According to r²SCAN, Y3PdAl5 (No. 189) has a number of 4d electrons per yttrium atom in filled states of 2.1, an yttrium 4d band centre (filled states only, Fermi level at zero) of -2.00 eV, a number of 4d electrons per palladium atom in filled states of 9.2, a palladium 4d band centre (filled states only, Fermi level at zero) of -3.74 eV, a number of 3p electrons per aluminum atom in filled states of 2.3 and an aluminum 3p band centre (filled states only, Fermi level at zero) of -2.59 eV.
According to r²SCAN, La2CuAu3Al4 (No. 115) has a number of 5d electrons per lanthanum atom in filled states of 2.2, a lanthanum 5d band centre (filled states only, Fermi level at zero) of -2.24 eV, a number of 4f electrons per lanthanum atom in filled states of 0.1, a lanthanum 4f band centre (filled states only, Fermi level at zero) of -1.90 eV, a number of 3d electrons per copper atom in filled states of 9.7 and a copper 3d band centre (filled states only, Fermi level at zero) of -3.07 eV.